{"formula": "TaSi2C2Sn", "sg": "P3m1", "xc": "r²SCAN", "electronic density of states near the Fermi level (within about 0.2 eV) [states/eV per atom]": 0.508}